First-principles data

## antiperovskite lithium oxychloride
HSE06 results
calculated E_gap: 6.43 eV